Compound & Theory & Remark & Bond strength as the dissociation enthalpy at T = 298 K [kJ/mol] \\
\hline
gas-phase reaction TaCl4(OAc) → TaCl4 + OAc & CCSD(T)//PBE0-D3(BJ) & not checked against measurements; the program warned about an electronic state & 426.6 \\